Calculated properties

C22H16N6O10Zn in P-1 was studied in r2SCAN+rVV10 shifted to the HSE06 gap, where its RI at 589 nm (vibration direction 28° from a) equals 1.50, its index of refraction at 589 nm for light polarized 19° from the c-axis equals 2.01 and its principal refractive index at 589 nm (33° from b) equals 2.11.